DFT results

| Crystal | Case | Method | Remark | Thermochemical threshold energy at 0 K [eV] |
|---|---|---|---|---|
| gas-phase dissociative ionization e⁻ + MoCpH2 → MoH2⁺ (rearranged) + Cp + 2 e⁻ | - | r2SCAN-D4//ωB97X-D3(BJ) | not checked against measurements | 10.55 |
| reaction NbCl₅(AsH₃)(g) + e⁻ → NbCl₄(AsH₃)⁻(g) + Cl(g) | - | r2SCAN-D4//ωB97X-D3(BJ) | not checked against measurements | 0.71 |
| gas-phase ion-pair formation e⁻ + TMDSO → CH3SiHOSiH(CH3)2⁺ (rearranged) + CH3⁻ + e⁻ | parent molecule: 1,1,3,3-tetramethyldisiloxane | CCSD(T)//ωB97X-D3(BJ) | not checked against measurements | 10.13 |
| reaction SbF₅(g) + e⁻ → SbF₄⁺(g) + F(g) + 2e⁻ | - | PBE0-D3(BJ)//ωB97X-D3(BJ) | not checked against measurements | 14.00 |
| gas-phase ion-pair dissociation e⁻ + CF₂Cl → CFCl⁺ + F⁻ + e⁻ | - | B2GP-PLYP-D3(BJ)//ωB97X-D3(BJ) | not checked against measurements | 10.63 |
| gas-phase dissociative electron attachment e⁻ + SiMe3Cl → SiMe2Cl + CH3⁻ | - | CCSD(T)//ωB97X-D3(BJ) | not checked against measurements | 3.91 |
| gas-phase dissociative electron attachment e⁻ + InH(NEtMe) → InH + NEtMe⁻ | - | PBE0-D3(BJ)//ωB97X-D3(BJ) | not checked against measurements | 0.56 |
| the gas-phase dissociative electron attachment e⁻ + FeCpCl(CO)2 → FeCl(CO)2⁻ + Cp | - | PBE0-D3(BJ)//ωB97X-D3(BJ) | not checked against measurements; the double hybrid and the other functionals disagree | 0.42 |